* rhombohedral Sb2Te3, O_Te, Wyckoff position 6c, coordinated by 3 Sb at an average distance of 3.00 Å: HSE06 nearest-neighbor O-Sb distance (charge state 0) 2.01 angstrom, displacement of O from the lattice site in charge state 0 1.12 angstrom